CaMg$_{2}$Hf$_{9}$N$_{3}$ [P$\bar{3}$m1, trigonal]; DFT-PBEsol; calculated bandgap 0.00 eV
InGaPAs [Pmm2, orthorhombic]; hybrid DFT (HSE06); calculated bandgap 1.13 eV
BAlAs2 [P3m1]; DFT (r2SCAN); calculated bandgap 0.33 eV
Au$_{3}$TeO$_{3}$F$_{3}$ [R3, rhombohedral]; DFT-PBEsol; calculated bandgap 0.00 eV
Al$_{5}$WCo$_{4}$ [P4/mmm, tetragonal]; HISS; calculated bandgap 0.00 eV
Hf$_{5}$MoIr$_{4}$ [P4/mmm, tetragonal]; PBEsol+SOC; calculated bandgap 0.00 eV
Sc$_{4}$CoCu$_{3}$ [P4/mmm, tetragonal], (001)-plane biaxial strain: -2.4%; hybrid DFT (HSE06); calculated bandgap 0.00 eV
Au$_{8}$Zn$_{2}$Al [C2/m, monoclinic], (100)-plane biaxial strain: -2%; HISS; calculated bandgap 0.00 eV